DFT results

Within r²SCAN, a neutral ruthenium-on-copper antisite (site 8 of 8) in Al2Cu8NiRu in P3m1, #156 (simulation box of 36 atoms) is found to have a density of electronic states g(E) within roughly 0.4 eV on either side of the Fermi level of 0.531 states/eV per atom.
Within optB88-vdW, a germanium-for-silicon substitution (9-fold site) in Rh6BaSi4 in P-6m2, #187 (1 of 12 replaced) is found to have a density of electronic states g(E) within roughly 0.4 eV on either side of the Fermi level of 0.388 states/eV per atom.
Within GAM, a silver-for-arsenic substitution in luzonite Cu3AsS4 (1 of 4 replaced) is found to have a density of electronic states g(E) within roughly 0.4 eV on either side of the Fermi level of 0.456 states/eV per atom.
A neutral niobium-on-copper antisite in CuRh2Nb in P4/mmm, #123 (simulation box of 32 atoms) was studied in GAM, where its density of electronic states g(E) within roughly 0.4 eV on either side of the Fermi level equals 0.497 states/eV per atom.
Within HISS, a gallium-for-silicon substitution in CoFeSi in Pnma, #62 (doped with 25% gallium) is found to have a density of electronic states g(E) within roughly 0.4 eV on either side of the Fermi level of 0.158 states/eV per atom, a spin polarization near the Fermi level of 18.67 %, a total magnetization of the cell of 17.49 μ_B and a maximum local spin moment of 3.157 μ_B.
A zinc-for-niobium substitution in A15 Nb3Ge in Pm-3n, #223 (1 of 24 replaced) was studied in HISS, where its density of electronic states g(E) within roughly 0.4 eV on either side of the Fermi level equals 0.632 states/eV per atom.
A neutral phosphorus monovacancy in Pa3P4 in I-43d, #220 (simulation box of 28 atoms) was studied in revTPSS, where its density of electronic states g(E) within roughly 0.4 eV on either side of the Fermi level equals 1.441 states/eV per atom.
A neutral hydrogen interstitial in PtCo2Rh in P4/mmm, #123 (simulation box of 32 atoms) was studied in r²SCAN+rVV10, where its density of electronic states g(E) within roughly 0.4 eV on either side of the Fermi level equals 0.806 states/eV per atom, its spin polarization near the Fermi level equals -54.18 %, its total magnetization of the cell equals 43.59 μ_B and its maximum local spin moment equals 2.197 μ_B.
Within SCAN+rVV10, a neutral platinum monovacancy (5-fold site) in InPt3Sr2Ge4 in P-4m2, #115 (simulation box of 30 atoms) is found to have a density of electronic states g(E) within roughly 0.4 eV on either side of the Fermi level of 0.406 states/eV per atom.
Y2PdAg in Fm-3m was studied in r²SCAN, where its density of electronic states g(E) within roughly 0.4 eV on either side of the Fermi level equals 0.649 states/eV per atom.
Within HSE12s, W substituting for Nb in NbRu3Si2 in P4/mmm (1 in 4) is found to have a density of electronic states g(E) within roughly 0.4 eV on either side of the Fermi level of 0.366 states/eV per atom.
Within r²SCAN, InRhGd4 in F-43m, #216 is found to have a density of electronic states g(E) within roughly 0.4 eV on either side of the Fermi level of 0.870 states/eV per atom, a spin polarization near the Fermi level of 11.74 % and a maximum local spin moment of 7.526 μ_B.
Within HSE, a zinc-for-germanium substitution in Y5Ge3 in P63/mcm, #193 (1 of 12 replaced) is found to have a density of electronic states g(E) within roughly 0.4 eV on either side of the Fermi level of 0.435 states/eV per atom.
Within HSE, a lithium substitutional in Mo in Im-3m, #229 (1 of 32 replaced) (remark: doubtful) is found to have a density of electronic states g(E) within roughly 0.4 eV on either side of the Fermi level of 0.440 states/eV per atom.
Hf3GeN2 in P63/mmc, #194 was studied in optB88-vdW, where its density of electronic states g(E) within roughly 0.4 eV on either side of the Fermi level equals 0.312 states/eV per atom.
Within LAK, FeZr6As2 in P-62m, #189 is found to have a density of electronic states g(E) within roughly 0.4 eV on either side of the Fermi level of 0.842 states/eV per atom.
CuNaKS2 in Cmc21, #36 was studied in HISS, where its density of electronic states g(E) within roughly 0.4 eV on either side of the Fermi level equals 0.344 states/eV per atom.
A gold-for-ruthenium substitution (site 3 of 5) in IrRu9 in P-6m2, #187 (doped with 11.1% gold) was studied in r²SCAN (remark: doubtful: the average over energy may be far from the value at the Fermi level itself, and can even change the other way), where its density of electronic states g(E) within roughly 0.4 eV on either side of the Fermi level equals 0.820 states/eV per atom.
Within HLE17, a neutral scandium-on-barium antisite in HfScBa2O6 in Fm-3m, #225 (simulation box of 30 atoms) is found to have a density of electronic states g(E) within roughly 0.4 eV on either side of the Fermi level of 0.608 states/eV per atom.
Within MS1, Ge10SiC in Cm is found to have a density of electronic states g(E) within roughly 0.4 eV on either side of the Fermi level of 0.076 states/eV per atom.
Within GAM, Ag12CuIn3 in P4/mmm (remark: doubtful) is found to have a density of electronic states g(E) within roughly 0.4 eV on either side of the Fermi level of 0.308 states/eV per atom.
Within HSE, a neutral niobium-on-titanium antisite (site 4 of 5) in NbTi5C2N4 in P3m1, #156 (simulation box of 48 atoms) (remark: doubtful: the cells may differ in a second way, such as a distortion that only some of them made, so their differences needn't come from the stated change) is found to have a density of electronic states g(E) within roughly 0.4 eV on either side of the Fermi level of 0.254 states/eV per atom.
A molybdenum-for-tantalum substitution in WTaSi in Pnma, #62 (1 of 8 replaced) was studied in r²SCAN, where its density of electronic states g(E) within roughly 0.4 eV on either side of the Fermi level equals 0.565 states/eV per atom.
Within r²SCAN, RuZrSi in Cc, #9 is found to have a density of electronic states g(E) within roughly 0.4 eV on either side of the Fermi level of 0.377 states/eV per atom.
A neutral palladium monovacancy (site 3 of 3) in AuPd3Ca2Si4 in P-4m2, #115 (simulation box of 40 atoms) was studied in r²SCAN, where its density of electronic states g(E) within roughly 0.4 eV on either side of the Fermi level equals 0.444 states/eV per atom.
A manganese-for-ruthenium substitution in Al4Pt2RhRu in P4mm, #99 (1 of 4 replaced) was studied in GGA-PBEsol, where its density of electronic states g(E) within roughly 0.4 eV on either side of the Fermi level equals 0.369 states/eV per atom, its spin polarization near the Fermi level equals -19.01 %, its total magnetization of the cell equals 1.046 μ_B and its maximum local spin moment equals 1.270 μ_B.
Within HSE, a neutral Zn-on-Pd antisite in PdZn3 in I4/mmm (36-atom cell) is found to have a density of electronic states g(E) within roughly 0.4 eV on either side of the Fermi level of 0.165 states/eV per atom.
A rhodium-for-cobalt substitution in AlCo2YC in Cmcm, #63 (1 of 12 replaced) was studied in r²SCAN, where its density of electronic states g(E) within roughly 0.4 eV on either side of the Fermi level equals 0.554 states/eV per atom.
Within BEEF-vdW, Y2ScGa2 in P4/mbm is found to have a density of electronic states g(E) within roughly 0.4 eV on either side of the Fermi level of 1.062 states/eV per atom.
Within HSE, SnCu2SrSb2 in P-3m1, #164 is found to have a density of electronic states g(E) within roughly 0.4 eV on either side of the Fermi level of 0.090 states/eV per atom.
Within GGA-PBEsol, In4GaTe3Se2 in C2/m is found to have a density of electronic states g(E) within roughly 0.4 eV on either side of the Fermi level of 0.441 states/eV per atom.
Within BEEF-vdW, an arsenic-for-selenium substitution in PdCu2GeSe4 in I-42m, #121 (1 of 16 replaced) is found to have a density of electronic states g(E) within roughly 0.4 eV on either side of the Fermi level of 0.545 states/eV per atom.